DFT results

* indium antimonide (InSb), slab cut parallel to the (110) plane, approx. thickness 9 Å, As instead of the outermost Sb: PBE0@PBE IP 5.4 eV